Relaxed structures from a DFT study of these cases:
- H2 adsorbed on hydroxylated monoclinic ZrO2(-111), with 4.5 bridging OH per nm², carrying the product of Ru(chd)(CO)3 → Ru(chd)(CO)2* + CO
- the reaction Ru(chd)(CO)2* + H2 → Ru(chd)(CO)2(H2) (which leaves the surface) on hydroxylated monoclinic ZrO2(-111), with 4.5 bridging OH per nm², carrying the product of Ru(chd)(CO)3 → Ru(chd)(CO)2* + CO
- the reaction Ru(chd)(CO)2* + H2 → RuH(CO)2(chd·H)* on hydroxylated monoclinic ZrO2(-111), with 4.5 bridging OH per nm², carrying the product of Ru(chd)(CO)3 → Ru(chd)(CO)2* + CO
- the reaction Ru(chd)(CO)2* + H2 → Ru(chd)(CO)(H2)* + CO on hydroxylated monoclinic ZrO2(-111), with 4.5 bridging OH per nm², carrying the product of Ru(chd)(CO)3 → Ru(chd)(CO)2* + CO

They can include metastable forms and reference structures, such as a clean host or a free molecule. Learned potentials proposed many of the starting structures, and made any amorphous part.

A slab (C7H22O79RuZr36), relaxed in r2SCAN+rVV10 with the first 45 atoms held:
145
Lattice="11.9703 0 0 -4.9808 11.1149 0 0 0 30" pbc="T T F"
H 0.136 2.003 6.001
H 6.455 5.707 6.001
H 0.808 9.414 6
H 7.439 2.71 6.131
H 1.79 6.416 6.131
H -3.862 10.115 6.135
O -0.314 2.757 6.399
O 6.005 6.461 6.4
O 0.357 10.167 6.4
O 7.946 3.331 6.665
O 2.297 7.037 6.664
O -3.355 10.739 6.665
O 10.665 0.424 7.316
O 5.014 4.129 7.315
O -0.636 7.834 7.316
O 4.15 0.677 7.63
O 8.146 0.699 7.563
Zr 9.684 2.355 7.648
O -1.501 4.382 7.631
O 2.496 4.404 7.561
Zr 4.033 6.059 7.648
O -3.154 8.109 7.562
O 4.819 8.087 7.63
Zr -1.617 9.764 7.648
Zr 3.741 2.632 8.046
Zr -1.91 6.337 8.046
Zr 4.411 10.042 8.046
Zr 6.226 0.108 8.101
Zr 0.575 3.813 8.1
Zr 6.894 7.518 8.101
O 1.75 2.014 8.175
O 8.07 5.719 8.178
O 2.42 9.424 8.178
Zr 0.501 0.4 8.405
Zr 6.821 4.106 8.405
Zr 1.17 7.811 8.405
O 5.89 2.14 8.743
O 0.24 5.845 8.743
O 6.559 9.55 8.743
O -0.659 2.231 9.026
O 5.661 5.936 9.027
O 0.01 9.641 9.027
O 8.57 3.07 9.241
O 2.919 6.775 9.241
O -2.731 10.48 9.24
O 3.797 3.015 9.987
O -1.854 6.722 9.993
O 4.467 10.417 9.988
O 6.684 0.193 10.312
O 1.031 3.903 10.32
O 7.363 7.609 10.325
O 0.243 0.311 10.546
O 6.562 4.02 10.547
O 0.911 7.726 10.544
Zr 5.56 2.03 10.844
Zr 6.236 9.437 10.845
Zr -0.099 5.743 10.86
O 4.243 0.465 11.01
O -1.407 4.168 11.017
O 4.919 7.875 11.012
Zr -0.285 2.341 11.163
Zr 6.041 6.047 11.169
Zr 0.39 9.747 11.159
Zr 8.617 3.552 11.262
Zr 2.97 7.261 11.259
Zr -2.681 10.965 11.262
O 9.738 1.723 11.408
O 4.093 5.431 11.415
O -1.556 9.142 11.425
Zr 8.423 0.158 11.581
Zr 2.774 3.868 11.581
Zr -2.86 7.563 11.608
O 1.774 1.877 11.876
O 8.101 5.579 11.889
O 2.45 9.282 11.881
O 7.296 1.987 12.109
O 1.655 5.703 12.108
O -3.994 9.402 12.132
O 4.539 2.88 12.443
O 5.217 10.305 12.434
O -1.109 6.59 12.466
O -0.234 2.814 13.193
O 6.085 6.524 13.191
O 0.47 10.281 13.174
O 8.982 3.635 13.389
O 3.348 7.37 13.394
O -2.331 11.093 13.409
O 8.099 0.044 13.688
O 2.444 3.755 13.685
O -3.207 7.452 13.719
Zr 1.516 1.791 14.012
Zr 7.841 5.475 14.021
Zr 2.203 9.184 14.024
O 0.931 7.594 14.24
O 0.275 0.175 14.329
Zr 7.771 2.08 14.327
O 6.585 3.878 14.278
Zr 2.101 5.792 14.323
Zr -3.541 9.486 14.33
Zr 4.594 3.264 14.38
Zr -1.054 6.973 14.446
Zr 5.265 10.666 14.373
O -1.462 8.989 14.716
Zr -0.647 10.973 14.735
O 9.837 1.51 14.8
Zr -1.356 3.536 14.784
O 0.194 5.181 14.834
O 4.187 5.218 14.801
Zr 4.966 7.239 14.781
O 6.483 8.886 14.804
O 5.84 1.49 14.859
O 3.316 1.761 15.119
O -2.333 5.428 15.079
O 3.987 9.176 15.13
O 0.396 2.573 15.771
O 6.733 6.3 15.763
O 1.048 9.97 15.756
O 8.65 3.128 16.036
O 2.979 6.841 16.023
O -2.652 10.582 16.1
H 7.282 6.975 16.187
H 0.898 3.233 16.263
H 1.562 10.586 16.29
H 1.889 0.278 16.388
H 8.2 3.886 16.426
H 2.51 7.576 16.435
O -0.939 7.203 16.894
H 6.317 8.997 17.136
C -1.719 7.988 17.297
Ru -2.899 9.267 17.888
H -0.061 0.163 17.964
C 6.907 9.135 18.035
H 7.379 7.013 18.342
C 7.258 10.416 18.543
H -1.464 10.027 18.622
H -2.01 10.672 18.579
C 7.53 8.03 18.687
C -3.524 8.377 19.732
C -4.632 10.621 20.044
H -2.926 7.566 20.136
H 0.839 0.458 20.256
H 6.322 10.705 20.448
C -3.884 9.461 20.726
H -2.969 9.824 21.202
H 7.478 9.028 21.529

A slab (C7H22O79RuZr36), relaxed in r2SCAN+rVV10 with the first 45 atoms held:
145
Lattice="11.9703 0 0 -4.9808 11.1149 0 0 0 30" pbc="T T F"
H 0.136 2.003 6.001
H 6.455 5.707 6.001
H 0.808 9.414 6
H 7.439 2.71 6.131
H 1.79 6.416 6.131
H -3.862 10.115 6.135
O -0.314 2.757 6.399
O 6.005 6.461 6.4
O 0.357 10.167 6.4
O 7.946 3.331 6.665
O 2.297 7.037 6.664
O -3.355 10.739 6.665
O 10.665 0.424 7.316
O 5.014 4.129 7.315
O -0.636 7.834 7.316
O 4.15 0.677 7.63
O 8.146 0.699 7.563
Zr 9.684 2.355 7.648
O -1.501 4.382 7.631
O 2.496 4.404 7.561
Zr 4.033 6.059 7.648
O -3.154 8.109 7.562
O 4.819 8.087 7.63
Zr -1.617 9.764 7.648
Zr 3.741 2.632 8.046
Zr -1.91 6.337 8.046
Zr 4.411 10.042 8.046
Zr 6.226 0.108 8.101
Zr 0.575 3.813 8.1
Zr 6.894 7.518 8.101
O 1.75 2.014 8.175
O 8.07 5.719 8.178
O 2.42 9.424 8.178
Zr 0.501 0.4 8.405
Zr 6.821 4.106 8.405
Zr 1.17 7.811 8.405
O 5.89 2.14 8.743
O 0.24 5.845 8.743
O 6.559 9.55 8.743
O -0.659 2.231 9.026
O 5.661 5.936 9.027
O 0.01 9.641 9.027
O 8.57 3.07 9.241
O 2.919 6.775 9.241
O -2.731 10.48 9.24
O 3.797 3.014 9.987
O -1.854 6.721 9.994
O 4.467 10.417 9.988
O 6.684 0.193 10.312
O 1.031 3.903 10.32
O 7.363 7.609 10.325
O 0.243 0.31 10.546
O 6.562 4.02 10.547
O 0.911 7.726 10.544
Zr 5.56 2.03 10.844
Zr 6.236 9.437 10.845
Zr -0.099 5.743 10.86
O 4.243 0.465 11.01
O -1.407 4.168 11.017
O 4.919 7.875 11.013
Zr -0.285 2.341 11.163
Zr 6.041 6.047 11.169
Zr 0.39 9.747 11.158
Zr 8.617 3.552 11.262
Zr 2.97 7.261 11.259
Zr -2.681 10.965 11.262
O 9.738 1.723 11.408
O 4.093 5.431 11.415
O -1.556 9.142 11.425
Zr 8.423 0.158 11.581
Zr 2.773 3.868 11.581
Zr -2.86 7.563 11.609
O 1.774 1.877 11.877
O 8.101 5.578 11.889
O 2.45 9.282 11.881
O 7.296 1.987 12.109
O 1.654 5.703 12.109
O -3.994 9.402 12.132
O 4.539 2.88 12.443
O 5.217 10.305 12.434
O -1.109 6.59 12.466
O -0.234 2.814 13.193
O 6.085 6.523 13.191
O 0.47 10.281 13.174
O 8.981 3.634 13.388
O 3.347 7.37 13.394
O -2.332 11.092 13.409
O 8.099 0.044 13.688
O 2.443 3.755 13.685
O -3.207 7.452 13.72
Zr 1.516 1.791 14.012
Zr 7.84 5.474 14.021
Zr 2.203 9.184 14.024
O 0.931 7.594 14.241
O 0.275 0.175 14.331
Zr 7.771 2.08 14.327
O 6.584 3.877 14.28
Zr 2.101 5.792 14.323
Zr -3.541 9.486 14.331
Zr 4.594 3.264 14.381
Zr -1.054 6.972 14.446
Zr 5.264 10.665 14.373
O -1.462 8.989 14.717
Zr -0.647 10.974 14.735
O 9.837 1.51 14.8
Zr -1.356 3.535 14.784
O 0.194 5.181 14.835
O 4.186 5.218 14.801
Zr 4.966 7.24 14.781
O 6.482 8.886 14.802
O 5.84 1.489 14.859
O 3.316 1.761 15.118
O -2.333 5.427 15.078
O 3.987 9.177 15.13
O 0.396 2.574 15.771
O 6.734 6.301 15.763
O 1.048 9.97 15.757
O 8.65 3.128 16.036
O 2.98 6.841 16.023
O -2.651 10.583 16.102
H 7.283 6.976 16.186
H 0.898 3.236 16.26
H 1.563 10.586 16.289
H 1.892 0.28 16.389
H 8.201 3.887 16.426
H 2.512 7.577 16.434
O -0.951 7.198 16.896
H 6.304 9.015 17.132
C -1.735 7.982 17.295
Ru -2.912 9.265 17.884
H -0.057 0.177 17.96
C 6.895 9.149 18.03
H 7.35 7.023 18.339
C 7.254 10.427 18.538
H -1.469 10.016 18.62
H -2.011 10.663 18.578
C 7.509 8.039 18.683
C -3.544 8.378 19.729
C -4.633 10.633 20.04
H -2.953 7.563 20.134
H 0.851 0.464 20.248
H 6.323 10.73 20.445
C -3.897 9.465 20.723
H -2.981 9.819 21.202
H 7.457 9.038 21.523

A slab (C8H20O80RuZr36), relaxed in r2SCAN+rVV10 with the first 45 atoms held:
145
Lattice="11.9703 0 0 -4.9808 11.1149 0 0 0 30" pbc="T T F"
H 0.136 2.003 6.001
H 6.455 5.707 6.001
H 0.808 9.414 6
H 7.439 2.71 6.131
H 1.79 6.416 6.131
H -3.862 10.115 6.135
O -0.314 2.757 6.399
O 6.005 6.461 6.4
O 0.357 10.167 6.4
O 7.946 3.331 6.665
O 2.297 7.037 6.664
O -3.355 10.739 6.665
O 10.665 0.424 7.316
O 5.014 4.129 7.315
O -0.636 7.834 7.316
O 4.15 0.677 7.63
O 8.146 0.699 7.563
Zr 9.684 2.355 7.648
O -1.501 4.382 7.631
O 2.496 4.404 7.561
Zr 4.033 6.059 7.648
O -3.154 8.109 7.562
O 4.819 8.087 7.63
Zr -1.617 9.764 7.648
Zr 3.741 2.632 8.046
Zr -1.91 6.337 8.046
Zr 4.411 10.042 8.046
Zr 6.226 0.108 8.101
Zr 0.575 3.813 8.1
Zr 6.894 7.518 8.101
O 1.75 2.014 8.175
O 8.07 5.719 8.178
O 2.42 9.424 8.178
Zr 0.501 0.4 8.405
Zr 6.821 4.106 8.405
Zr 1.17 7.811 8.405
O 5.89 2.14 8.743
O 0.24 5.845 8.743
O 6.559 9.55 8.743
O -0.659 2.231 9.026
O 5.661 5.936 9.027
O 0.01 9.641 9.027
O 8.57 3.07 9.241
O 2.919 6.775 9.241
O -2.731 10.48 9.24
O 3.797 3.015 9.989
O -1.85 6.722 9.994
O 4.469 10.428 9.982
O 6.682 0.198 10.312
O 1.033 3.903 10.321
O 7.359 7.602 10.318
O 0.244 0.316 10.546
O 6.563 4.022 10.546
O 0.907 7.723 10.545
Zr 5.561 2.034 10.846
Zr 6.231 9.437 10.838
Zr -0.095 5.74 10.862
O 4.244 0.465 11.009
O -1.407 4.171 11.011
O 4.917 7.871 11.005
Zr -0.281 2.342 11.171
Zr 6.039 6.046 11.17
Zr 0.389 9.748 11.158
Zr 8.619 3.558 11.261
Zr 2.97 7.258 11.257
Zr -2.679 10.97 11.264
O 9.744 1.727 11.42
O 4.093 5.429 11.416
O -1.554 9.141 11.435
Zr 8.423 0.163 11.574
Zr 2.775 3.865 11.586
Zr -2.863 7.56 11.594
O 1.78 1.877 11.881
O 8.1 5.582 11.889
O 2.448 9.285 11.865
O 7.302 1.997 12.107
O 1.654 5.697 12.112
O -3.997 9.4 12.098
O 4.539 2.883 12.446
O 5.197 10.283 12.423
O -1.11 6.59 12.474
O -0.222 2.85 13.194
O 6.094 6.535 13.196
O 0.464 10.279 13.18
O 8.994 3.659 13.394
O 3.35 7.362 13.387
O -2.316 11.086 13.421
O 8.105 0.049 13.676
O 2.446 3.748 13.697
O -3.202 7.464 13.706
Zr 1.531 1.781 14.02
Zr 7.846 5.483 14.027
Zr 2.223 9.18 14.007
O 0.242 0.19 14.194
O 0.924 7.597 14.215
Zr 7.777 2.089 14.327
O 6.588 3.884 14.268
Zr 2.098 5.791 14.325
Zr -3.573 9.491 14.283
Zr 4.597 3.26 14.388
Zr -1.055 7 14.441
Zr 5.254 10.674 14.358
O 5.849 1.493 14.831
O 9.839 1.519 14.794
Zr -1.346 3.552 14.783
O 4.183 5.22 14.802
Zr 4.964 7.244 14.783
O 6.479 8.899 14.826
O -1.514 9.02 14.802
Zr -0.613 10.975 14.754
O 0.188 5.199 14.859
O 3.329 1.737 15.124
O -2.327 5.468 15.106
O 3.99 9.171 15.115
O 1.127 9.949 15.702
O 0.39 2.542 15.771
O 6.714 6.282 15.766
O 8.66 3.145 16.027
O 2.967 6.85 16.017
O -3.103 10.474 16.154
H 0.907 3.157 16.303
H 7.229 6.917 16.275
H 1.598 10.489 16.345
H 1.281 0.083 16.382
H 8.203 3.889 16.437
H 2.495 7.588 16.42
O -0.721 7.471 16.991
C -1.176 8.483 17.357
C 4.6 0.03 17.882
Ru -1.912 10.078 17.97
O 5.561 0.638 18.114
H 1.464 1.366 18.541
H 7.265 10.299 18.641
C 1.935 0.557 19.095
C -3.751 10.437 19.141
H -3.484 8.333 19.674
C -3.053 9.326 19.662
H 3.487 1.748 19.965
C -1.691 9.629 20.049
C 2.787 0.971 20.279
H -1.071 8.779 20.319
C -1.437 10.881 20.866
H -0.364 11.08 20.887
H 2.143 1.426 21.041
H -1.74 10.702 21.904

A slab (C8H22O80RuZr36), relaxed in r2SCAN+rVV10 with the first 45 atoms held:
147
Lattice="11.9703 0 0 -4.9808 11.1149 0 0 0 30" pbc="T T F"
H 0.136 2.003 6.001
H 6.455 5.707 6.001
H 0.808 9.414 6
H 7.439 2.71 6.131
H 1.79 6.416 6.131
H -3.862 10.115 6.135
O -0.314 2.757 6.399
O 6.005 6.461 6.4
O 0.357 10.167 6.4
O 7.946 3.331 6.665
O 2.297 7.037 6.664
O -3.355 10.739 6.665
O 10.665 0.424 7.316
O 5.014 4.129 7.315
O -0.636 7.834 7.316
O 4.15 0.677 7.63
O 8.146 0.699 7.563
Zr 9.684 2.355 7.648
O -1.501 4.382 7.631
O 2.496 4.404 7.561
Zr 4.033 6.059 7.648
O -3.154 8.109 7.562
O 4.819 8.087 7.63
Zr -1.617 9.764 7.648
Zr 3.741 2.632 8.046
Zr -1.91 6.337 8.046
Zr 4.411 10.042 8.046
Zr 6.226 0.108 8.101
Zr 0.575 3.813 8.1
Zr 6.894 7.518 8.101
O 1.75 2.014 8.175
O 8.07 5.719 8.178
O 2.42 9.424 8.178
Zr 0.501 0.4 8.405
Zr 6.821 4.106 8.405
Zr 1.17 7.811 8.405
O 5.89 2.14 8.743
O 0.24 5.845 8.743
O 6.559 9.55 8.743
O -0.659 2.231 9.026
O 5.661 5.936 9.027
O 0.01 9.641 9.027
O 8.57 3.07 9.241
O 2.919 6.775 9.241
O -2.731 10.48 9.24
O 3.799 3.017 9.987
O -1.853 6.721 9.992
O 4.467 10.419 9.988
O 6.685 0.194 10.314
O 1.032 3.904 10.318
O 7.361 7.608 10.323
O 0.243 0.312 10.546
O 6.562 4.02 10.547
O 0.91 7.727 10.545
Zr 5.562 2.031 10.845
Zr 6.232 9.438 10.843
Zr -0.097 5.74 10.858
O 4.244 0.466 11.006
O -1.408 4.168 11.013
O 4.917 7.874 11.007
Zr -0.285 2.341 11.164
Zr 6.04 6.048 11.17
Zr 0.389 9.748 11.163
Zr 8.617 3.552 11.263
Zr 2.969 7.263 11.261
Zr -2.679 10.97 11.259
O 9.74 1.722 11.413
O 4.095 5.433 11.42
O -1.557 9.142 11.426
Zr 8.423 0.157 11.585
Zr 2.775 3.868 11.58
Zr -2.861 7.56 11.6
O 1.776 1.881 11.873
O 8.098 5.578 11.888
O 2.446 9.284 11.884
O 7.298 1.989 12.111
O 1.655 5.702 12.106
O -3.995 9.402 12.121
O 4.539 2.88 12.444
O 5.212 10.29 12.44
O -1.111 6.587 12.462
O -0.232 2.826 13.19
O 6.093 6.547 13.192
O 0.462 10.279 13.183
O 8.986 3.641 13.391
O 3.347 7.372 13.394
O -2.321 11.095 13.401
O 8.099 0.046 13.69
O 2.448 3.756 13.686
O -3.211 7.453 13.709
Zr 1.52 1.793 14.009
Zr 7.844 5.476 14.023
Zr 2.204 9.186 14.028
O 0.93 7.593 14.228
O 0.268 0.181 14.27
Zr 7.768 2.082 14.331
O 6.583 3.881 14.268
Zr 2.1 5.792 14.319
Zr -3.547 9.49 14.293
Zr 4.593 3.265 14.383
Zr -1.052 6.974 14.436
Zr 5.267 10.671 14.378
O -1.48 8.983 14.729
Zr -0.653 10.972 14.748
O 9.84 1.51 14.801
Zr -1.351 3.54 14.784
O 0.192 5.181 14.826
O 4.191 5.228 14.79
Zr 4.966 7.239 14.785
O 5.838 1.494 14.854
O 6.508 8.903 14.869
O 3.317 1.757 15.117
O -2.332 5.441 15.09
O 3.993 9.171 15.123
O 0.396 2.564 15.764
O 6.724 6.287 15.766
O 1.044 9.96 15.753
O 8.65 3.133 16.031
O 2.971 6.835 16.026
O -2.709 10.574 16.072
H 7.255 6.963 16.207
H 0.906 3.206 16.273
H 1.838 0.264 16.381
H 8.201 3.884 16.435
H 2.496 7.56 16.448
H 1.533 10.521 16.364
O -0.792 7.219 16.903
H 2.864 4.442 17.24
C -1.486 8.063 17.332
H 2.792 3.712 17.385
H 6.593 9.59 17.415
Ru -2.541 9.42 17.995
H 7.369 7.358 18.345
C 7.236 9.544 18.29
H 0.566 0.543 18.426
C -1.107 10.401 18.721
C 7.714 8.3 18.756
C -4.16 10.705 18.886
O -0.245 10.922 19.283
C -3.211 8.412 19.752
H -2.713 7.487 20.027
C -3.94 10.737 20.386
H 1.738 0.426 20.629
C -3.41 9.386 20.897
H -4.885 10.988 20.883
H -2.458 9.522 21.415
H 7.87 8.95 21.628

A slab (C8H22O80RuZr36), relaxed in r2SCAN+rVV10 with the first 45 atoms held:
147
Lattice="11.9703 0 0 -4.9808 11.1149 0 0 0 30" pbc="T T F"
H 0.136 2.003 6.001
H 6.455 5.707 6.001
H 0.808 9.414 6
H 7.439 2.71 6.131
H 1.79 6.416 6.131
H -3.862 10.115 6.135
O -0.314 2.757 6.399
O 6.005 6.461 6.4
O 0.357 10.167 6.4
O 7.946 3.331 6.665
O 2.297 7.037 6.664
O -3.355 10.739 6.665
O 10.665 0.424 7.316
O 5.014 4.129 7.315
O -0.636 7.834 7.316
O 4.15 0.677 7.63
O 8.146 0.699 7.563
Zr 9.684 2.355 7.648
O -1.501 4.382 7.631
O 2.496 4.404 7.561
Zr 4.033 6.059 7.648
O -3.154 8.109 7.562
O 4.819 8.087 7.63
Zr -1.617 9.764 7.648
Zr 3.741 2.632 8.046
Zr -1.91 6.337 8.046
Zr 4.411 10.042 8.046
Zr 6.226 0.108 8.101
Zr 0.575 3.813 8.1
Zr 6.894 7.518 8.101
O 1.75 2.014 8.175
O 8.07 5.719 8.178
O 2.42 9.424 8.178
Zr 0.501 0.4 8.405
Zr 6.821 4.106 8.405
Zr 1.17 7.811 8.405
O 5.89 2.14 8.743
O 0.24 5.845 8.743
O 6.559 9.55 8.743
O -0.659 2.231 9.026
O 5.661 5.936 9.027
O 0.01 9.641 9.027
O 8.57 3.07 9.241
O 2.919 6.775 9.241
O -2.731 10.48 9.24
O 3.799 3.016 9.986
O -1.853 6.721 9.992
O 4.467 10.419 9.988
O 6.685 0.193 10.314
O 1.031 3.904 10.318
O 7.361 7.608 10.323
O 0.243 0.312 10.546
O 6.562 4.02 10.546
O 0.91 7.727 10.545
Zr 5.562 2.031 10.845
Zr 6.232 9.438 10.843
Zr -0.096 5.741 10.858
O 4.244 0.465 11.006
O -1.408 4.168 11.013
O 4.917 7.874 11.007
Zr -0.285 2.342 11.164
Zr 6.04 6.048 11.171
Zr 0.389 9.748 11.163
Zr 8.617 3.553 11.263
Zr 2.969 7.263 11.261
Zr -2.679 10.97 11.259
O 9.74 1.722 11.413
O 4.094 5.432 11.419
O -1.557 9.142 11.426
Zr 8.423 0.157 11.585
Zr 2.775 3.869 11.579
Zr -2.861 7.56 11.6
O 1.775 1.881 11.872
O 8.098 5.578 11.888
O 2.446 9.284 11.885
O 7.298 1.989 12.11
O 1.655 5.702 12.106
O -3.995 9.403 12.122
O 4.538 2.88 12.441
O 5.212 10.291 12.439
O -1.111 6.587 12.462
O -0.231 2.826 13.191
O 6.09 6.543 13.194
O 0.463 10.278 13.183
O 8.987 3.642 13.391
O 3.348 7.37 13.393
O -2.32 11.096 13.402
O 8.1 0.046 13.69
O 2.447 3.756 13.684
O -3.211 7.453 13.709
Zr 1.52 1.794 14.008
Zr 7.843 5.477 14.023
Zr 2.204 9.185 14.029
O 0.93 7.593 14.228
O 0.268 0.181 14.269
Zr 7.769 2.083 14.33
O 6.585 3.881 14.269
Zr 2.102 5.793 14.323
Zr -3.548 9.49 14.294
Zr 4.595 3.264 14.38
Zr -1.052 6.974 14.436
Zr 5.267 10.672 14.377
O -1.479 8.984 14.729
Zr -0.652 10.974 14.748
O 9.84 1.512 14.798
Zr -1.352 3.541 14.784
O 0.193 5.181 14.828
O 4.19 5.222 14.796
Zr 4.965 7.239 14.788
O 5.838 1.493 14.852
O 6.508 8.904 14.869
O 3.316 1.761 15.119
O -2.332 5.442 15.09
O 3.994 9.173 15.123
O 0.395 2.562 15.766
O 6.726 6.289 15.765
O 1.043 9.961 15.754
O 8.651 3.133 16.031
O 2.978 6.84 16.019
O -2.71 10.574 16.074
H 7.257 6.966 16.204
H 0.902 3.195 16.286
H 1.837 0.265 16.382
H 8.2 3.884 16.435
H 1.539 10.523 16.358
H 2.512 7.561 16.456
O -0.793 7.222 16.903
C -1.488 8.065 17.333
H 6.587 9.573 17.405
Ru -2.551 9.414 17.996
H 7.369 7.34 18.328
H 1.52 8.63 18.261
C 7.224 9.526 18.284
H 0.545 0.527 18.431
H 2.144 8.432 18.614
C 7.707 8.282 18.745
C -1.138 10.413 18.74
C -4.181 10.688 18.887
O -0.297 10.949 19.319
C -3.223 8.395 19.747
H -2.722 7.471 20.019
C -3.967 10.713 20.389
H 1.707 0.403 20.64
C -3.433 9.362 20.895
H 7.055 10.957 20.882
H -2.484 9.498 21.42
H 7.845 8.918 21.62

A slab (C8H20O80RuZr36), relaxed in r2SCAN+rVV10 with the first 45 atoms held:
145
Lattice="11.9703 0 0 -4.9808 11.1149 0 0 0 30" pbc="T T F"
H 0.136 2.003 6.001
H 6.455 5.707 6.001
H 0.808 9.414 6
H 7.439 2.71 6.131
H 1.79 6.416 6.131
H -3.862 10.115 6.135
O -0.314 2.757 6.399
O 6.005 6.461 6.4
O 0.357 10.167 6.4
O 7.946 3.331 6.665
O 2.297 7.037 6.664
O -3.355 10.739 6.665
O 10.665 0.424 7.316
O 5.014 4.129 7.315
O -0.636 7.834 7.316
O 4.15 0.677 7.63
O 8.146 0.699 7.563
Zr 9.684 2.355 7.648
O -1.501 4.382 7.631
O 2.496 4.404 7.561
Zr 4.033 6.059 7.648
O -3.154 8.109 7.562
O 4.819 8.087 7.63
Zr -1.617 9.764 7.648
Zr 3.741 2.632 8.046
Zr -1.91 6.337 8.046
Zr 4.411 10.042 8.046
Zr 6.226 0.108 8.101
Zr 0.575 3.813 8.1
Zr 6.894 7.518 8.101
O 1.75 2.014 8.175
O 8.07 5.719 8.178
O 2.42 9.424 8.178
Zr 0.501 0.4 8.405
Zr 6.821 4.106 8.405
Zr 1.17 7.811 8.405
O 5.89 2.14 8.743
O 0.24 5.845 8.743
O 6.559 9.55 8.743
O -0.659 2.231 9.026
O 5.661 5.936 9.027
O 0.01 9.641 9.027
O 8.57 3.07 9.241
O 2.919 6.775 9.241
O -2.731 10.48 9.24
O 3.799 3.016 9.987
O -1.853 6.721 9.992
O 4.467 10.419 9.988
O 6.685 0.194 10.315
O 1.031 3.904 10.318
O 7.361 7.608 10.323
O 0.243 0.311 10.546
O 6.562 4.02 10.547
O 0.91 7.727 10.545
Zr 5.562 2.031 10.845
Zr 6.232 9.438 10.843
Zr -0.096 5.741 10.858
O 4.244 0.465 11.007
O -1.408 4.168 11.013
O 4.917 7.874 11.008
Zr -0.285 2.342 11.164
Zr 6.04 6.048 11.171
Zr 0.389 9.748 11.163
Zr 8.618 3.553 11.262
Zr 2.969 7.263 11.261
Zr -2.679 10.97 11.259
O 9.74 1.722 11.413
O 4.094 5.432 11.418
O -1.557 9.142 11.426
Zr 8.423 0.157 11.584
Zr 2.775 3.869 11.579
Zr -2.861 7.56 11.6
O 1.775 1.88 11.872
O 8.097 5.578 11.888
O 2.447 9.284 11.884
O 7.298 1.989 12.111
O 1.655 5.702 12.107
O -3.995 9.403 12.122
O 4.538 2.88 12.442
O 5.213 10.291 12.439
O -1.112 6.587 12.462
O -0.231 2.825 13.191
O 6.089 6.541 13.195
O 0.463 10.278 13.183
O 8.986 3.642 13.391
O 3.349 7.37 13.393
O -2.32 11.096 13.402
O 8.099 0.045 13.69
O 2.447 3.756 13.684
O -3.212 7.453 13.709
Zr 1.52 1.794 14.009
Zr 7.842 5.477 14.023
Zr 2.204 9.185 14.027
O 0.93 7.593 14.225
O 0.269 0.18 14.272
Zr 7.769 2.082 14.33
O 6.584 3.881 14.271
Zr 2.1 5.793 14.321
Zr -3.547 9.49 14.294
Zr 4.594 3.264 14.382
Zr -1.052 6.974 14.436
Zr 5.267 10.672 14.377
O -1.479 8.983 14.727
Zr -0.652 10.973 14.749
O 9.839 1.511 14.797
Zr -1.353 3.541 14.784
O 0.192 5.18 14.827
O 4.187 5.223 14.8
Zr 4.964 7.239 14.789
O 5.837 1.492 14.852
O 6.507 8.903 14.867
O 3.316 1.761 15.12
O -2.333 5.442 15.091
O 3.994 9.173 15.123
O 0.395 2.562 15.766
O 6.724 6.289 15.766
O 1.045 9.959 15.753
O 8.653 3.133 16.031
O 2.974 6.844 16.021
O -2.704 10.572 16.074
H 7.255 6.966 16.205
H 0.901 3.195 16.287
H 1.846 0.264 16.384
H 8.204 3.885 16.434
H 2.503 7.572 16.442
H 1.537 10.521 16.361
O -0.783 7.223 16.901
C -1.48 8.063 17.332
H 6.588 9.516 17.389
Ru -2.551 9.409 17.994
H 7.404 7.307 18.34
C 7.223 9.49 18.27
H 0.512 0.496 18.397
C 7.723 8.259 18.75
C -1.136 10.403 18.74
C -4.201 10.666 18.864
O -0.288 10.925 19.322
C -3.214 8.398 19.753
H -2.7 7.484 20.037
C -4.003 10.709 20.368
H 1.644 0.421 20.62
H 7.007 10.928 20.85
C -3.435 9.377 20.889
H -2.485 9.542 21.402
H 7.859 8.929 21.628
